Relaxed structures from a DFT study of interstitial H near the interface of amorphous Al2O3 on ZnO(11-20)

They can include metastable forms and reference structures, such as a clean host or a free molecule. Learned potentials proposed many of the starting structures, and made any amorphous part.

A periodic cell (Al50HO139Zn64, charge -1), relaxed in r2SCAN:
254
Lattice="11.2082 0 0 0 10.4233 0 0 0 24.4161" pbc="T T T"
Zn 7.466 2.713 0.257
O 3.917 7.159 0.523
O 9.656 1.706 0.614
Zn 3.811 5.159 0.624
O 7.53 10.024 0.566
Zn 9.526 10.177 0.574
O 7.514 4.611 0.746
Zn 1.845 2.622 0.818
O 1.848 4.623 0.788
O 9.445 7.267 0.824
Zn 1.966 7.917 0.761
Zn 7.604 7.898 0.772
O 1.973 9.821 0.804
Zn 3.723 0.073 0.943
O 3.763 2.082 0.87
Zn 9.286 5.226 0.909
O 6.706 2.083 2.189
Zn 6.719 0.125 2.277
Zn 10.327 2.526 2.257
O 4.704 4.661 2.311
Zn 6.61 5.227 2.285
O 6.663 7.223 2.346
Zn 4.803 7.815 2.252
O 4.861 9.805 2.343
O 10.362 9.767 2.334
O 1.021 1.971 2.418
Zn 4.87 2.696 2.406
O 10.388 4.526 2.368
O 1.109 7.193 2.436
Zn 10.457 7.81 2.408
Zn 1.008 10.406 2.353
Zn 1.015 5.239 2.49
Zn 7.606 2.638 3.843
O 9.466 1.977 3.939
O 7.572 4.61 3.934
O 3.9 7.223 3.911
Zn 7.615 7.827 3.95
O 7.605 9.811 3.882
Zn 3.894 0.003 3.959
O 3.899 1.988 3.964
Zn 2.02 2.59 3.997
O 2.009 4.57 4.027
Zn 3.859 5.247 3.984
Zn 9.448 5.181 3.997
O 9.478 7.163 3.993
Zn 2.035 7.854 4.026
O 2.019 9.825 3.98
Zn 9.473 10.421 3.955
Zn 6.709 0.001 5.528
O 6.711 1.982 5.5
Zn 10.433 2.587 5.546
O 1.096 1.972 5.62
Zn 4.847 2.616 5.577
O 4.811 4.596 5.587
O 10.428 4.566 5.591
Zn 6.685 5.217 5.566
O 1.101 7.179 5.627
O 6.7 7.194 5.578
Zn 4.835 7.816 5.553
Zn 10.435 7.8 5.59
O 4.842 9.793 5.552
O 10.426 9.782 5.566
Zn 1.083 10.418 5.601
Zn 1.085 5.2 5.655
Zn 7.672 2.58 7.112
O 7.66 9.771 7.122
O 9.539 1.945 7.186
O 3.926 1.969 7.188
Zn 2.055 2.59 7.229
O 7.649 4.558 7.151
Zn 3.908 5.197 7.246
Zn 9.522 5.173 7.241
O 3.916 7.174 7.173
O 9.519 7.154 7.207
Zn 2.047 7.796 7.246
Zn 7.654 7.796 7.192
O 2.042 9.776 7.192
Zn 3.908 10.412 7.167
Zn 9.524 10.387 7.223
O 2.042 4.566 7.251
O 6.762 1.931 8.734
O 4.874 9.764 8.741
Zn 10.497 2.54 8.801
Zn 4.904 2.588 8.79
O 10.48 4.518 8.832
Zn 6.717 5.176 8.771
O 6.73 7.152 8.814
Zn 4.861 7.788 8.799
Zn 10.482 7.769 8.809
O 10.47 9.747 8.83
Zn 1.119 10.396 8.825
Zn 6.746 10.373 8.767
O 1.171 1.956 8.873
O 4.846 4.564 8.863
Zn 1.142 5.152 8.916
O 1.139 7.135 8.868
Zn 7.747 2.534 10.31
O 7.684 4.511 10.324
O 7.721 9.697 10.311
Zn 3.919 10.409 10.339
O 9.61 1.854 10.428
O 4.032 1.967 10.419
O 3.962 7.116 10.397
O 9.559 7.08 10.394
Zn 7.697 7.731 10.424
O 2.076 9.727 10.378
Zn 2.164 2.575 10.482
O 2.077 4.559 10.535
Zn 9.567 5.088 10.499
Zn 2.102 7.755 10.47
Zn 9.588 10.276 10.546
Zn 3.964 5.143 10.567
O 6.815 1.803 11.938
O 4.927 9.695 11.854
Zn 10.716 2.392 11.973
Zn 6.821 5.109 12.03
Zn 6.81 10.194 12.027
O 1.375 1.817 12.13
Zn 4.917 2.563 12.121
O 10.579 4.361 12.061
Zn 10.456 7.623 12.057
Zn 4.866 7.697 12.071
Zn 1.234 10.276 12.12
O 4.945 4.553 12.228
O 6.758 7.11 12.153
O 1.182 7.203 12.204
O 10.577 9.617 12.165
Zn 1.251 5.117 12.306
O 8.039 4.076 13.089
O 8.15 9.282 13.097
O 9.207 6.49 13.169
O 2.661 9.467 13.224
Al 7.849 2.365 13.271
O 3.635 6.804 13.296
O 9.403 1.506 13.363
O 3.781 1.576 13.364
Al 4.205 10.299 13.439
O 2.575 4.191 13.485
Al 7.865 7.596 13.516
Al 9.683 4.817 13.608
Al 2.249 7.814 13.553
Al 2.268 2.415 13.768
Al 4.136 5.15 13.902
Al 9.658 9.948 13.86
O 0.636 2.873 14.344
O 0.275 5.556 14.314
O 5.627 9.95 14.332
H 5.534 6.108 14.544
O 11.144 0.269 14.617
O 6.952 1.933 14.702
Al 10.453 1.957 14.826
O 10.002 8.348 14.764
O 9.55 3.704 15.027
O 4.937 3.817 14.975
Al 11.162 7.063 15.135
O 1.375 8.116 15.097
Al 6.818 0.228 15.344
Al 1.377 4.339 15.26
O 7.561 7.519 15.267
O 8.579 10.322 15.521
O 2.937 5.485 15.635
Al 6.502 3.349 15.652
O 2.548 2.912 15.831
Al 0.99 9.839 15.751
O 2.418 0.321 15.909
O 7.058 4.954 16.087
Al 6.275 6.584 16.089
Al 9 7.922 16.233
Al 3.852 4.004 16.376
O 4.932 7.767 16.362
O 10.114 1.852 16.583
O 10.279 6.693 16.61
Al 9.969 3.623 16.741
O 0.363 4.411 16.788
O 6.242 0.096 17.001
Al 3.522 6.682 17.025
Al 9.425 0.235 17.099
Al 3.046 1.492 17.082
O 7.075 2.783 17.227
O 11.052 9.748 17.223
O 4.552 5.282 17.508
O 4.323 2.748 17.606
O 1.744 6.754 17.687
O 8.712 8.813 17.717
Al 4.956 9.111 17.654
Al 7.314 4.718 17.848
Al 0.166 5.904 17.938
O 7.116 6.616 17.863
O 3.897 0.055 18.013
O 9.073 4.382 18.087
Al 6.886 1.313 18.157
O 3.853 7.85 18.467
O 8.567 0.815 18.574
O 2 1.543 18.617
Al 7.526 8.053 18.814
Al 4.433 4.115 18.919
Al 11.038 9.026 18.864
O 2.624 4.204 18.988
O 10.668 7.298 19.108
Al 2.315 7.579 19.145
O 6.119 9.113 19.123
Al 1.212 3.075 19.202
O 6.274 4.184 19.212
Al 2.744 0.086 19.312
O 0.209 4.734 19.316
O 10.768 2.373 19.381
O 1.566 9.168 19.355
Al 9.842 3.935 19.691
O 6.209 1.489 19.891
Al 9.585 1.263 20.08
O 10.301 9.952 20.198
O 8.573 2.759 20.357
Al 5.678 10.258 20.419
Al 6.906 3.148 20.489
O 2.167 6.582 20.515
O 8.096 7.671 20.453
Al 9.765 6.917 20.602
Al 2.419 4.761 20.745
O 3.88 10.278 20.73
O 4.231 4.469 20.781
O 9.395 5.205 20.888
O 1.631 3.085 20.972
O 6.857 4.357 21.827
O 10.991 7.551 21.761
O 6.602 9.636 21.811
O 1.337 0.154 22.036
O 10.095 1.183 22.002
Al 10.824 9.951 21.954
Al 5.253 5.024 22.086
O 5.389 6.794 22.122
Al 1.58 7.067 22.149
Al 7.055 7.745 22.069
Al 1.586 1.958 22.253
O 1.916 5.269 22.447
Al 3.096 10.099 22.382
Al 8.589 4.916 22.48
O 2.888 8.261 22.559
O 3.241 1.567 22.766
O 8.424 6.761 22.783
O 8.748 3.307 23.175
Al 10.08 2.265 23.406
Al 4.541 7.892 23.396
O 10.132 9.194 23.418
O 4.615 4.157 23.532
Al 10.193 7.326 23.524
O 6.085 1.552 23.634
O 0.637 2.754 23.564
O 10.294 5.306 23.581
O 4.485 9.789 23.595
Al 6.327 10.137 23.581
Al 4.521 2.384 23.683
Al 0.839 5.078 23.794
O 6.352 8.215 23.77
O 0.843 6.982 23.925

A periodic cell (Al50HO139Zn64, net moment 1 μB), relaxed in r2SCAN:
254
Lattice="11.2082 0 0 0 10.4233 0 0 0 24.4161" pbc="T T T"
Zn 7.516 2.73 0.264
O 3.913 7.19 0.52
O 9.632 1.77 0.6
O 7.529 4.67 0.641
Zn 3.794 5.193 0.641
O 7.541 10.094 0.592
Zn 9.529 10.237 0.617
Zn 1.842 2.65 0.804
O 1.839 4.652 0.771
Zn 1.973 7.946 0.802
Zn 7.61 7.982 0.838
O 1.969 9.849 0.785
O 3.758 2.105 0.851
O 9.444 7.322 0.868
Zn 3.713 0.103 0.953
Zn 9.278 5.296 0.986
O 6.712 2.116 2.159
Zn 6.623 5.225 2.227
Zn 6.712 0.16 2.309
Zn 10.328 2.539 2.265
O 4.72 4.667 2.281
Zn 4.81 7.826 2.262
O 4.867 9.814 2.325
O 10.37 9.793 2.347
O 1.014 1.981 2.387
Zn 4.869 2.704 2.395
O 10.39 4.536 2.375
O 1.106 7.197 2.44
O 6.662 7.218 2.351
Zn 1.018 10.42 2.352
Zn 1.014 5.247 2.494
Zn 10.466 7.842 2.459
Zn 7.6 2.63 3.839
O 3.892 1.963 3.925
O 9.452 1.963 3.922
O 7.571 4.601 3.884
O 3.894 7.206 3.896
O 7.602 9.79 3.877
Zn 2.018 2.57 3.974
O 2.018 4.548 4.001
Zn 3.863 5.233 3.954
Zn 9.443 5.17 4.01
O 9.471 7.148 4.005
Zn 2.035 7.839 4.037
Zn 7.608 7.806 3.964
O 2.02 9.806 3.966
Zn 3.893 10.405 3.954
Zn 9.465 10.412 3.972
O 6.698 1.938 5.476
Zn 10.417 2.547 5.532
Zn 4.836 2.571 5.539
O 4.816 4.548 5.536
Zn 6.684 5.174 5.528
Zn 4.831 7.777 5.538
O 4.84 9.75 5.539
Zn 6.704 10.383 5.527
O 1.075 1.929 5.575
O 10.424 4.524 5.585
Zn 1.078 5.161 5.619
O 1.087 7.138 5.618
O 6.691 7.148 5.581
Zn 10.425 7.762 5.608
O 10.42 9.74 5.567
Zn 1.074 10.378 5.584
O 3.9 1.905 7.138
Zn 7.645 2.518 7.093
O 7.638 4.495 7.121
O 7.646 9.707 7.127
Zn 3.897 10.351 7.145
O 9.505 1.883 7.16
Zn 2.035 2.533 7.17
O 2.036 4.508 7.213
Zn 3.898 5.143 7.164
Zn 9.504 5.116 7.217
O 3.903 7.117 7.156
O 9.502 7.093 7.224
Zn 2.037 7.744 7.226
Zn 7.64 7.734 7.191
O 2.033 9.718 7.179
Zn 9.509 10.328 7.211
O 6.73 1.859 8.732
Zn 4.876 2.515 8.717
Zn 6.717 5.101 8.729
O 4.858 9.696 8.74
O 1.121 1.881 8.803
Zn 10.457 2.471 8.755
O 10.457 4.448 8.828
O 4.846 4.491 8.782
Zn 1.104 5.107 8.827
O 6.724 7.075 8.842
Zn 4.86 7.724 8.753
Zn 10.462 7.707 8.809
O 10.45 9.68 8.836
Zn 1.1 10.325 8.789
Zn 6.729 10.302 8.753
O 1.119 7.083 8.864
O 3.952 1.887 10.338
Zn 7.708 2.445 10.293
O 7.708 4.425 10.303
O 7.703 9.622 10.327
Zn 3.891 10.324 10.313
O 9.558 1.779 10.4
Zn 2.099 2.536 10.353
Zn 3.884 5.101 10.368
O 9.567 7.014 10.449
O 3.947 7.075 10.385
Zn 2.081 7.696 10.441
Zn 7.706 7.662 10.415
O 2.04 9.661 10.38
O 2.006 4.515 10.479
Zn 9.579 5.032 10.463
Zn 9.575 10.203 10.519
Zn 10.58 2.335 11.932
Zn 6.789 5.053 11.895
O 4.932 9.688 11.883
O 6.763 1.743 11.975
O 1.25 1.762 12.018
Zn 4.877 2.455 11.962
O 4.929 4.465 12.001
Zn 4.893 7.697 11.985
Zn 6.828 10.133 12.011
Zn 10.472 7.573 12.079
Zn 1.187 10.188 12.083
O 10.518 4.313 12.176
Zn 1.183 5.081 12.24
O 6.747 7.006 12.239
O 10.519 9.563 12.205
O 1.203 7.129 12.273
O 7.861 4.051 13.168
O 8.095 9.189 13.161
O 2.663 9.427 13.198
O 3.724 1.582 13.309
O 2.555 4.102 13.264
O 9.258 6.432 13.277
O 3.754 6.748 13.312
O 9.285 1.552 13.411
Al 7.678 2.34 13.362
Al 4.178 10.304 13.445
Al 2.157 2.383 13.468
Al 4.064 4.983 13.498
Al 9.441 4.716 13.577
Al 7.862 7.5 13.57
Al 2.314 7.768 13.567
Al 9.607 9.859 13.896
O 0.663 2.71 14.385
O 5.528 9.965 14.448
O 11.074 0.227 14.607
O 0.743 5.598 14.656
Al 10.382 1.89 14.822
O 6.802 1.971 14.828
O 4.919 4.202 14.826
O 10.014 8.284 14.823
O 9.687 3.795 15.086
O 1.441 8.192 15.132
Al 0.055 7.086 15.248
H 2.207 5.918 15.296
O 7.566 7.327 15.336
Al 6.776 0.24 15.388
Al 0.965 4.039 15.512
O 8.533 10.291 15.498
O 3.115 5.873 15.672
Al 1.011 9.918 15.733
O 2.374 0.531 15.785
Al 6.175 3.235 15.925
O 2.435 3.259 16.109
Al 3.847 4.255 16.288
O 6.821 4.901 16.287
Al 9.028 7.82 16.26
Al 6.37 6.605 16.456
O 5.075 7.813 16.46
O 10.019 1.796 16.559
O 10.331 6.658 16.677
Al 3.139 1.623 16.94
O 4.686 2.728 16.909
Al 9.752 3.516 16.884
O 6.342 0.144 17.085
Al 9.396 0.15 17.095
O 0.188 4.256 17.075
Al 3.568 6.882 17.12
O 11.066 9.75 17.213
O 7.351 2.805 17.326
O 4.529 5.415 17.576
O 8.694 8.791 17.68
Al 5.054 9.242 17.684
O 1.76 6.778 17.753
O 3.939 0.16 17.894
Al 7.347 4.653 17.985
Al 0.155 5.918 18.065
O 7.183 6.598 18.062
Al 7.023 1.336 18.249
O 9.102 4.497 18.234
O 2.119 1.645 18.507
O 3.845 8.022 18.49
O 8.654 0.753 18.628
Al 7.583 8.119 18.905
Al 11.076 9.073 18.881
O 2.727 4.194 18.951
Al 1.264 3.096 19.139
Al 4.448 4.511 19.123
Al 2.815 0.178 19.233
O 10.677 7.343 19.158
Al 2.31 7.688 19.187
O 6.155 9.157 19.17
O 6.205 4.153 19.27
O 1.6 9.287 19.308
O 10.799 2.435 19.351
O 0.348 4.807 19.512
Al 9.916 3.992 19.808
O 6.265 1.513 19.929
Al 9.656 1.29 20.11
O 10.353 9.98 20.208
O 8.602 2.793 20.338
O 2.154 6.681 20.528
O 8.144 7.77 20.523
Al 5.714 10.3 20.479
Al 6.937 3.158 20.585
Al 2.26 4.835 20.722
Al 9.778 6.989 20.689
O 3.907 10.331 20.681
O 1.688 3.068 20.917
O 4.144 4.763 20.853
O 9.424 5.269 20.963
O 6.842 4.423 21.842
O 11.014 7.684 21.793
O 6.638 9.689 21.854
O 1.36 0.179 22.037
O 10.128 1.203 21.98
Al 10.856 9.946 21.978
Al 7.082 7.824 22.146
Al 1.609 1.985 22.238
Al 5.254 5.121 22.155
O 5.437 6.882 22.155
Al 1.578 7.134 22.186
O 1.784 5.311 22.406
Al 3.116 10.143 22.366
Al 8.612 4.98 22.581
O 2.91 8.306 22.555
O 3.273 1.607 22.729
O 8.46 6.842 22.813
O 8.758 3.311 23.101
Al 10.093 2.288 23.389
Al 4.555 7.958 23.426
O 0.644 2.772 23.534
O 4.596 4.2 23.536
O 10.134 9.26 23.462
O 6.102 1.61 23.609
O 10.263 5.351 23.631
Al 10.193 7.406 23.591
O 4.498 9.844 23.583
Al 6.339 10.201 23.62
Al 4.529 2.423 23.683
Al 0.804 5.13 23.817
O 6.363 8.283 23.825
O 0.839 7.03 23.945

A periodic cell (Al50HO139Zn64, charge -1), relaxed in r2SCAN:
254
Lattice="11.2082 0 0 0 10.4233 0 0 0 24.4161" pbc="T T T"
Zn 7.533 2.78 0.284
O 3.945 7.228 0.509
O 9.684 1.791 0.576
Zn 3.85 5.235 0.629
O 7.573 10.109 0.591
Zn 9.567 10.256 0.592
O 1.885 4.693 0.725
O 7.557 4.71 0.673
O 2.006 9.894 0.731
Zn 1.891 2.712 0.823
O 9.487 7.348 0.817
Zn 1.998 7.977 0.772
Zn 7.641 7.988 0.82
O 3.807 2.16 0.873
Zn 9.328 5.318 0.935
Zn 3.744 0.153 1
O 6.75 2.132 2.157
Zn 1.054 0.007 2.332
Zn 6.75 0.173 2.324
Zn 10.36 2.554 2.262
O 10.422 4.555 2.342
O 4.75 4.695 2.28
Zn 6.66 5.251 2.268
O 6.693 7.248 2.34
Zn 4.835 7.844 2.277
O 4.897 9.835 2.344
O 10.402 9.807 2.322
O 1.052 1.996 2.371
Zn 4.911 2.733 2.436
O 1.139 7.224 2.408
Zn 10.487 7.851 2.44
Zn 1.049 5.272 2.467
O 3.917 1.969 3.938
O 9.49 1.965 3.914
Zn 7.635 2.633 3.852
O 7.598 4.604 3.913
O 3.916 7.211 3.899
O 7.636 9.792 3.881
Zn 2.037 2.572 3.991
O 2.032 4.554 3.984
Zn 3.884 5.235 3.97
Zn 9.479 5.168 4.001
O 9.5 7.149 3.981
Zn 2.051 7.839 4.035
Zn 7.633 7.807 3.977
O 2.04 9.812 3.953
Zn 3.918 10.409 3.989
Zn 9.504 10.409 3.97
O 6.718 1.927 5.47
Zn 10.443 2.532 5.548
Zn 6.727 10.368 5.536
O 1.105 1.917 5.593
Zn 4.852 2.557 5.575
O 4.828 4.538 5.556
O 10.438 4.512 5.588
Zn 1.1 5.143 5.628
Zn 6.704 5.157 5.57
O 1.107 7.124 5.609
O 6.707 7.134 5.579
Zn 10.44 7.745 5.609
Zn 4.843 7.76 5.564
O 4.857 9.737 5.569
O 10.444 9.726 5.567
Zn 1.102 10.362 5.599
Zn 7.669 2.497 7.089
O 7.664 9.676 7.13
O 3.916 1.877 7.167
O 9.532 1.857 7.174
Zn 2.048 2.502 7.219
O 2.039 4.482 7.235
O 7.643 4.474 7.179
Zn 3.909 5.113 7.2
Zn 9.52 5.088 7.235
O 3.91 7.091 7.178
O 9.513 7.068 7.219
Zn 2.038 7.711 7.241
Zn 7.644 7.699 7.21
O 2.043 9.692 7.206
Zn 3.912 10.32 7.188
Zn 9.531 10.297 7.224
O 6.736 1.824 8.71
Zn 6.732 10.264 8.745
Zn 10.487 2.433 8.781
Zn 4.873 2.474 8.765
O 4.837 4.453 8.835
Zn 6.715 5.052 8.804
Zn 4.848 7.683 8.794
Zn 10.46 7.665 8.82
O 4.855 9.661 8.806
Zn 1.113 10.291 8.828
O 1.153 1.85 8.872
O 10.444 4.413 8.866
Zn 1.105 5.055 8.862
O 1.12 7.038 8.877
O 6.712 7.028 8.85
O 10.462 9.641 8.859
Zn 7.758 2.429 10.223
O 7.722 9.551 10.31
O 9.597 1.739 10.437
O 3.964 1.838 10.396
Zn 3.879 5.06 10.422
O 3.924 7.042 10.435
O 9.546 6.967 10.45
Zn 7.676 7.584 10.439
Zn 3.874 10.279 10.378
Zn 2.099 2.449 10.482
O 1.999 4.444 10.532
O 7.657 4.399 10.453
Zn 9.544 4.986 10.503
Zn 2.051 7.669 10.461
O 2.011 9.638 10.463
Zn 9.587 10.161 10.543
O 6.785 1.711 11.85
Zn 6.8 10.1 11.911
Zn 10.657 2.283 11.973
Zn 4.872 2.408 12.022
Zn 4.847 7.646 12.044
O 4.907 9.656 11.995
O 4.86 4.432 12.106
Zn 6.777 5.008 12.081
Zn 10.415 7.516 12.09
O 1.315 1.727 12.208
O 10.416 4.24 12.2
Zn 1.11 5.008 12.208
Zn 1.133 10.169 12.171
O 6.704 6.999 12.28
O 1.151 7.064 12.263
O 10.453 9.492 12.286
Al 7.732 2.206 13.231
O 9.133 6.392 13.281
O 7.951 9.278 13.265
O 2.596 9.363 13.299
O 3.756 1.528 13.404
O 9.338 1.5 13.401
O 2.431 4.129 13.447
O 3.674 6.718 13.393
Al 4.114 10.234 13.537
O 7.635 3.956 13.551
Al 3.984 4.975 13.589
Al 7.81 7.539 13.625
Al 2.201 7.694 13.592
Al 2.205 2.336 13.795
Al 9.712 4.783 13.789
Al 9.537 9.86 13.977
O 0.165 5.507 14.448
O 0.598 2.801 14.472
O 6.69 1.8 14.591
O 11.074 0.179 14.653
O 5.33 9.729 14.687
O 5.031 4.185 14.844
Al 10.388 1.873 14.872
O 9.751 8.269 14.944
O 1.266 8.052 15.121
Al 6.715 3.51 15.234
O 9.506 3.649 15.169
Al 11.002 7.053 15.22
Al 6.724 0.169 15.347
Al 1.338 4.292 15.311
O 7.345 7.382 15.322
H 4.938 8.257 15.294
O 8.507 0.029 15.545
O 2.681 2.881 15.712
O 2.773 5.418 15.714
Al 0.982 9.816 15.783
O 4.769 7.449 15.869
O 2.421 0.295 15.97
O 7.065 4.965 16.21
Al 3.927 4.079 16.26
Al 6.193 6.482 16.451
Al 8.736 7.67 16.466
O 10.194 1.772 16.648
O 10.19 6.585 16.722
Al 10.1 3.517 16.844
O 0.455 4.342 16.922
Al 3.369 6.693 16.867
O 7.136 2.652 17.001
O 6.251 0.05 17.068
Al 9.434 0.169 17.12
Al 3.043 1.584 17.052
O 11.109 9.739 17.253
O 4.671 5.478 17.39
O 4.349 2.909 17.546
O 1.743 6.871 17.715
O 8.759 8.933 17.726
Al 7.419 4.232 17.754
O 7.2 7.006 17.81
Al 4.988 9.42 17.859
Al 0.183 5.981 18.017
O 3.923 0.306 18.133
O 9.128 4.299 18.109
O 3.92 8.011 18.133
Al 6.934 1.334 18.161
O 8.59 0.86 18.606
O 1.988 1.704 18.56
Al 4.48 4.249 18.849
O 2.677 4.392 18.912
Al 7.574 8.323 18.907
Al 11.138 9.089 18.9
O 6.334 4.169 19.117
O 10.692 7.384 19.138
Al 2.467 7.737 19.089
Al 1.246 3.236 19.158
O 1.682 9.292 19.345
O 6.097 9.27 19.275
Al 2.725 0.32 19.407
O 10.815 2.485 19.415
O 0.248 4.849 19.398
Al 9.878 4.019 19.763
O 6.237 1.6 19.891
Al 9.636 1.343 20.097
O 10.382 10.043 20.186
O 8.594 2.834 20.351
Al 6.936 3.241 20.523
O 2.34 6.754 20.473
O 8.14 7.846 20.492
Al 5.697 0.019 20.566
O 4.319 4.625 20.694
Al 2.496 4.901 20.691
Al 9.778 7.034 20.651
O 3.897 0.012 20.785
O 1.784 3.174 20.897
O 9.396 5.316 20.89
O 11.058 7.679 21.741
O 6.885 4.49 21.79
O 6.667 9.774 21.876
O 1.375 0.289 21.99
O 10.107 1.255 21.979
Al 10.872 10.038 21.959
Al 5.285 5.149 22.071
O 5.427 6.92 22.112
Al 1.635 7.184 22.125
Al 7.095 7.871 22.12
Al 1.642 2.099 22.225
O 1.908 5.377 22.35
Al 8.632 5.027 22.523
Al 3.109 10.215 22.456
O 2.925 8.38 22.559
O 3.264 1.678 22.793
O 8.488 6.885 22.759
O 8.767 3.382 23.117
Al 10.102 2.355 23.376
Al 4.577 7.999 23.419
O 10.192 9.287 23.422
O 0.648 2.906 23.483
O 4.622 4.255 23.478
Al 10.255 7.424 23.544
O 6.124 1.655 23.614
O 10.314 5.399 23.554
O 4.527 9.89 23.617
Al 6.365 10.243 23.642
Al 4.562 2.485 23.701
Al 0.865 5.133 23.735
O 6.389 8.304 23.797
O 0.894 7.051 23.891
